## H-covered Pt(111) surface, 10.6 H atoms/nm²
BEEF-vdW on rescaled rev-vdW-DF2 geometries results
remark: the same calculation in rev-vdW-DF2 missed its lab check on pure metals
mean adsorption energy per H atom (H taken from gaseous ½ H2, negative if exothermic): -0.23 eV

## the reaction SiH2I2* → SiH2I* + I* on Si-terminated tetragonal MoSi2(112) precovered with 1.8 C6H6 per nm², 1.65 nm² cell
optB88-vdW//rev-vdW-DF2 results
remark: the same calculation in rev-vdW-DF2 missed its lab check on clean surfaces' barriers; the clean surface's cell may differ in width
energy of the transition state less that on the clean surface, both relative to the gas: 0.00 eV

## Pca2_1 Hf0.5Zr0.5O2(111) ferroelectric capacitor with Ir(111) electrodes under short-circuit boundary conditions, 6 cation planes thick, ordered alloy, fcc Ir strained to fit the film, abrupt single-domain model, polarization counted from cubic fluorite, with 1/2 O removed and 1/2 F added for each outermost cation at its top interface, polarized away from the top interface
TASK on r²SCAN+rVV10 geometries results
remark: not checked against measurements
shift of the top interface's electron barrier from the stoichiometric interface's: -0.36 eV

## α-cristobalite SiO2(101) slab bearing 4.9 single silanols (≡Si-OH) per square nanometer of surface, band of the O-H stretch of weakly hydrogen-bonded OH bonded to Si (the lower in wavenumber of 2 such; one mode per cell) at the reacting site before the step In-O-H* + HfCl4 → In-O-HfCl3* + HCl (earlier: InMe3 binds at O-H and loses Me as CH4, then H2O replaces the grafted group's Me with OH, releasing CH4 (twice)), 1.6 nm² cell
rev-vdW-DF2 results
remark: such values missed their lab check in r2SCAN+rVV10
harmonic wavenumber: 3562 cm-1

## SnF4 (001), ligand transfer F* + BCl3 → Cl* + BFCl2, which hands Cl to a top Sn atom (originally bonded to 6 F; already with 2 Cl in place of as many F), 1.65 nm² cell
transition-state theory on r²SCAN+rVV10 results
remark: this method missed its lab check on barriers
log10 of the rate of crossing the barrier in s⁻¹ (from the gas at 1 Torr, per free site, 150 °C): -4.0
log10 of the rate of crossing the barrier in s⁻¹ (from the gas at 1 Torr, per free site, 250 °C): -3.2
log10 of the rate of crossing the barrier in s⁻¹ (from the gas at 1 Torr, per free site, 350 °C): -2.6
log10 of the rate constant of crossing the barrier in s⁻¹ (from the adsorbed state, 150 °C): 3.6
log10 of the rate constant of crossing the barrier in s⁻¹ (from the adsorbed state, 250 °C): 5.0
log10 of the rate constant of crossing the barrier in s⁻¹ (from the adsorbed state, 350 °C): 5.9

## alpha-Al2O3 (R-3c), Cl on O's site next to Si on Al's site, in its lowest form at each charge
HSE06 hybrid DFT results
remark: the pair may not be bound; not checked against measurements
relaxation volume (charge +2, Fermi level at the valence band top): 10.3 Å³
relaxation volume (charge +2, Fermi level at the conduction band bottom): 26.7 Å³
slope of the formation energy with tensile biaxial strain in the (001) plane (charge +2, Fermi level at the valence band top): -85 meV/%
slope of the formation energy with tensile strain under uniaxial stress along [100] (charge +2, Fermi level at the valence band top, minimum over orientations): -38 meV/%
slope of the formation energy with tensile strain under uniaxial stress along [100] (charge +2, Fermi level at the valence band top, maximum over orientations): -16 meV/%

## three-N-backbonded Si dangling bond plus SH near the interface between Si3N4 and the polar faces of GaN, 1.0 Å into the amorphous Si3N4 from interface 2, the N face, (000-1), of GaN against Si3N4
HSE06 hybrid DFT results
remark: one site in one model; the passivant also bonds to other atoms; the passivant doesn't stay bonded at the defect; the defect moves or rebonds away from this site
net spin moment (charge state +2): 0.00 μB

## Hacac adsorbed on Al/Cu-terminated η2-CuAl(001) (axes b < c < a), Hacac: acetylacetone (enol)
detailed balance with unit sticking on RPBE//rev-vdW-DF2 results
remark: the same calculation in rev-vdW-DF2 missed its lab check on binding energies
log10 of the desorption rate constant in s⁻¹ (200 °C): 8.9
log10 of the desorption rate constant in s⁻¹ (300 °C): 10.7
log10 of the desorption rate constant in s⁻¹ (400 °C): 12.0

## bare p(2x2) Ge(100) slab with buckled Ge–Ge dimers, band of the rock of CH3 bonded to Si (mixed with the antisymmetric Si-C stretch of CH3 bonded to Si; the 2nd highest in wavenumber of 3 such; 2 modes per cell) at the reacting site after the step SiMe3(NMe2) → SiMe3* + NMe2*, 1.3 nm² cell
rev-vdW-DF2 results
remark: not checked against measurements; the product may have lower forms
infrared intensity (per cell, field normal to the surface): 1.3 km/mol

## amorphous multicomponent oxide with In, Ga and Zn cations in a mole ratio of 5:1:3, O atom (bonded to 2 In and 2 Zn; to 2 In and 1 Zn without the defect; 2.51 Å from the defect) at an O vacancy holding two H (charge 0; as two H on metals; the missing O was bonded to 2 In and 2 Zn; nearest metals In at 2.1 Å, Zn at 2.3 Å, In at 2.4 Å, Zn at 2.6 Å and Zn at 3.7 Å)
r2SCAN meta-GGA results
remark: not checked against measurements; a learned potential made the glass; with the core hole its sign may differ
initial-state O 1s binding-energy shift (relative to its element's mean in the defect-free film): -0.15 eV
initial-state O 1s binding-energy shift (relative to the same atom without the defect): -0.12 eV

## the reaction cyclo[CCHCH(O)CHCH]* + O* → cyclo[CCCHCH(O)CH]* + OH* on Rh(100)
RPBE//rev-vdW-DF2 results
remark: not checked against measurements
reaction energy (each species adsorbed separately): 0.00 eV

## CH3Br adsorbed on Si/Ti-terminated C54-TiSi2(131) (axes a < b < c)
RPBE//rev-vdW-DF2 results
remark: the same calculation in rev-vdW-DF2 missed its lab check
adsorption energy (negative if bound): -0.40 eV
formation energy (against CH4(g), HBr(g) and H2(g)): 0.44 eV

## unmodified tantalum (110), ordered monolayer of the phosphonic acid C11H25O4P (R-PO(OH)2 → RPO3H* + ½ H2, R = 11-hydroxyundecyl), 4.35 molecules per nm², 1 per cell
BEEF-vdW on rev-vdW-DF2 geometries results
remark: this kind of calculation missed its lab check; such changes were mostly too negative
change in work function on coating: -2.41 eV

## otherwise uncovered (001) face of silicon in its 2×1 reconstruction, loss peak (mostly the symmetric Si-H stretch of SiH2 bonded to two Ge) in the infrared difference spectrum (after less before, reacting groups only, field normal to the surface, 20 cm-1 line width) of the step SiH2* → SiH* + H* (bridging neighbouring atoms of two dimers in one row (Ge and Ge)), 2.4 nm² cell
r²SCAN+rVV10 results
remark: the product may have lower forms
harmonic wavenumber: 2158 cm-1

## RuCp2 adsorbed on graphite(0001), coverage 0.77 per nm², intact
r²SCAN+rVV10 results
remark: not checked against measurements
adsorption energy (negative if bound): -0.55 eV

## hydroxylated m-HfO2(001) surface with 7.6 nm⁻² of bridging OH, reaction O-AlMeCl* + H2O → O-AlCl(OH)* + CH4 (co-reactant's ligand exchange; following O-H* + AlMe2Cl → O-AlMeCl* + CH4; the grafted Al is bonded to two O and one OH of the surface), 1.06 nm² cell
r²SCAN+rVV10 results
remark: this method missed its lab check on barriers; the barrier may be largely the molecule's release from another site
activation barrier (from the adsorbed state): 1.06 eV
transition-state energy (relative to the separated reactants): -0.10 eV
reverse barrier (from the adsorbed products): 1.79 eV

## zincite (ZnO), Al replacing Zn adjacent to Mg replacing Zn (Al(Zn)–Mg(Zn)), charge +1, Cs symmetry, local vibrational mode: the 7th highest of 9, in a phonon gap
r2SCAN meta-GGA results
angle of the motion from the c axis (for the defect's Mg): 43 degrees

## TS3 (Zr(OH)3-OZr(OH)3 + HF, Zr–O cleavage path, ZrO2 cluster model, aq.), 6 further explicit waters, etchant at 1 mol/L, a path on which the metal first binds the new group; at this point: 2 H transfers
B3LYP-D4/C-PCM results
Zr-O distance (bond to the leaving group): 2.297 Å
magnitude of the imaginary frequency: 694 cm-1

## clean W(110) surface after addition of 21.2 H/nm², recoil ejection of H from the surface, kick along the outward normal to the H atom, which has 2 H-W bonds to the surface and is outermost, 0.85 nm² cell at 0 K
RPBE on r²SCAN geometries results
remark: the same calculation in r2SCAN missed its lab check on differences between elements' cohesive energies
frozen-atom removal energy (to take neutral H far away with every atom frozen): 2.64 eV

## wurtzite AlN, Be replacing Al adjacent to a vacant N site (Be(Al)–Va(N)), charge -1, spin 1/2, about Cs symmetry, nucleus: Al with 3 N at 1.92 to 1.96 Å, 2.98 Å from the atom with the most spin, mean of 2 alike
PBEsol on HSE06 geometries results
remark: the sign means little, as η is near 1
quadrupole coupling eQVzz/h of ²⁷Al: 4.83 MHz

## CH3CH(CH3)OH* → CH3CH(CH2)OH* + H* on Ir(111) precovered with 7.8 CO/nm², 1.03 nm² cell
RPBE//rev-vdW-DF2 results
remark: the layer rearranges into a higher form than its reference, and a lower one may exist; the reactant is unbound in this method, so this means little
activation barrier from the adsorbed reactant: 1.38 eV

## reaction HI* → H* + I* on Ru(0001) precovered with 2.5 acac per nm², 1.59 nm² cell, acac: acetylacetonate
r²SCAN+rVV10//rev-vdW-DF2 results
remark: the same calculation in rev-vdW-DF2 missed its lab check on clean surfaces' barriers; the layer rearranges into a higher form than its reference, and a lower one may exist; a lower path, on which other bonds change too, may exist; the clean surface's value is doubtful; the saddle is mainly another motion than the bond's breaking; it binds differently on the clean surface; the clean surface's cell may differ in width
energy of the transition state less that on the clean surface, both relative to the gas: 0.75 eV

## single Ga adatom on one-layer WSe2
transition-state theory on HSE06//r²SCAN+rVV10 with r²SCAN+rVV10's prefactor results
remark: the same calculation in r2SCAN+rVV10 missed its lab check on barriers
rate per path of hopping in the easiest direction (25 °C): 4.6e+10 s⁻¹

## TaN (P-62m), Au migration by the vacancy mechanism, on Ta's site, paired with a vacancy of Ta, rich limits set by the pure elements or spontaneous vacancies, ignoring other compounds
r2SCAN meta-GGA results
remark: this method missed its lab check; may not be converged with the cell's size; diffusion in real samples may be far faster
activation energy of diffusion with equilibrium vacancies (Ta-rich): 6.63 eV
activation energy of diffusion with equilibrium vacancies (N-rich): 3.93 eV

## amorphous Ga2O3, O atom (of a hydroxyl; neighbours Ga at 1.85 Å (which has 4 O), Ga at 1.93 Å (5 O); H at 1.021 Å; 1.02 Å from the defect) at interstitial H (charge +1; as a hydroxyl; nearest metals Ga at 2.3 Å, Ga at 2.3 Å, Ga at 2.5 Å, Ga at 2.5 Å and Ga at 3.1 Å), 1 eV broadening, energy scale calibrated to ZnO's measured peak
r²SCAN with a full core hole results
remark: not checked against measurements; a learned potential made the glass
peak cross-section of the O K-edge absorption (1st of 4 peaks): 0.77 Mb
peak cross-section of the O K-edge absorption (2nd of 4 peaks): 1.02 Mb
peak cross-section of the O K-edge absorption (3rd of 4 peaks): 1.29 Mb
peak cross-section of the O K-edge absorption (4th of 4 peaks): 0.46 Mb

## the aqueous cleavage of the Si-O bond of Si(CH2OH)(OH)2-OSiH3 (a cluster model of a low-k film or a silane's monolayer) by HF with H3O⁺, 3 further explicit waters, etchant at 1 mol/L, its parts already together, associative path
ωB97M-V/C-PCM//B3LYP-D4 results
remark: this method missed its lab check; in ωB97M-V/SMD it lies below a neighboring minimum, so is no barrier from that side
Gibbs energy of the second transition state relative to the separated reactants (H transfer, 25 °C): 44.2 kJ/mol
Gibbs energy of the third transition state relative to the separated reactants (Si-O breaks, 25 °C): 19.5 kJ/mol

## H3O⁺-assisted cleavage of the Ge–O bond by HF in water for the GeCl2(OH)-OGeH3 cluster model of GeO2, 3 further explicit waters, etchant at 1 mol/L, its parts already together, associative path
ωB97M-V/C-PCM//B3LYP-D4 results
remark: this method missed its lab check
Gibbs energy of the reactant complex relative to the separated reactants (25 °C): 31.3 kJ/mol

## bixbyite Y2O3, Al replacing Y adjacent to a vacant O site (Al(Y)–Va(O)), charge -2, on the Y site with 6 O at 2.25 to 2.33 Å
r2SCAN meta-GGA results
remark: such values missed their lab check, which had only other elements
initial-state Y 3d binding-energy shift from the perfect crystal (one atom 4.1 Å from the defect's centre, the higher in value of 2 sorts there): -0.68 eV
initial-state Y 3d binding-energy shift from the perfect crystal (one atom 5.0 Å from the defect's centre): -0.62 eV

## bilayer of H-MoSTe (Te-Mo-S from the bottom) on H-MoSTe (S-Mo-Te from the bottom) in AbA BcB stacking, sites lettered from the bottom, anions in capitals
rev-vdW-DF2 with spin-orbit coupling results
remark: not checked against measurements
splitting of the top two valence bands at K: 42 meV
mean electrostatic potential at the upper layer's atoms minus the lower's: -17.6 mV

## non-crystalline In-Ga oxide of metal composition In:Ga = 1:2, O atom (bonded to 1 In and 2 Ga at 1.85 to 2.27 Å), defect-free, quenched sample 6
LAK on r²SCAN geometries results
remark: such values missed their lab check; a learned potential made the glass
quadrupole coupling C_Q of ¹⁷O: 4.82 MHz

## Ni(iPr-dad)2 adsorbed on Ni/Si-terminated NiSi(111) precovered with 3.9 CH3 per nm², 1.54 nm² cell, iPr-dad: 1,4-diisopropyl-1,4-diazabutadiene
r²SCAN+rVV10//rev-vdW-DF2 results
remark: the same calculation in rev-vdW-DF2 missed its lab check on clean surfaces
adsorption energy (negative if bound): -0.94 eV

## amorphous GeSe2, one Cl2 molecule, at one cell's lowest site, centred 3.47 Å from the nearest atom of the undisturbed glass, closest contact Cl to Se 2.85 Å, at rest
r²SCAN+rVV10 results
remark: a learned potential made the glass; for the intact gas, which may also react with the glass
Bader charge of the molecule: -0.22 e
bond length in the molecule: 2.067 Å
largest displacement of an atom of the glass: 0.20 Å
strain energy of the glass: 0.06 eV